Simulation summary

transition-state theory on HSE06-D3(BJ)//r2SCAN+rVV10 run on AlN(0001), with NH2 on three in four of the top Al atoms and NH3 on the rest, reaction N-H* + Ru(acac)3 → N-Ru(acac)2* + Hacac (Ru(acac)3 = tris(acetylacetonato)ruthenium), 1.00 nm² cell, gas at 10 Pa (remark: r2SCAN+rVV10 missed its lab check on sticking probabilities; a higher saddle may lie on the way; crowded by its periodic images; the polar slab has an unscreened field) finished: k_B T² d ln k/dT for the reaction from the adsorbed state at 250 °C = 1.39 eV, lg(k/s⁻¹) for the reaction starting from the adsorbed state, 250 °C = -1.4, log10(k_−1/s⁻¹) for the reverse step at 250 °C = 11.0, log10 of the probability of reaction per gas-surface collision at 250 °C = -13.8
transition-state theory on optB88-vdW//r2SCAN+rVV10 run on bare Co(0001), reaction Ru(EtCp)2 → C14H17Ru* + H* (by C-H scission; Ru(EtCp)2 = bis(ethylcyclopentadienyl)ruthenium) at a full inhibitor layer of aniline (bound by aniline → C6H6N* + ½ H2; 2.0 per nm²), 1.47 nm² cell, gas at 10 Pa (remark: not checked against measurements; the inhibitors move aside, over an unknown barrier; with estimated vibrations) finished: k_B T² d ln k/dT for the reaction from the adsorbed state at 250 °C = 1.13 eV, lg(k/s⁻¹) for the reaction starting from the adsorbed state, 250 °C = 2.3, log10(k_−1/s⁻¹) for the reverse step at 250 °C = 0.8, log10 of the probability of reaction per gas-surface collision at 250 °C = -4.6